When Ir3Li (space group Imm2) is calculated with DFT-PBEsol, the phonon contribution to the resistivity at T = 300 K along the best-conducting axis is 9.56 uOhm cm, the maximum-to-minimum directional resistivity ratio is 2.52 and the electrical resistivity of a square nanowire 8 nm wide at 300 K is 12.6 uOhm cm.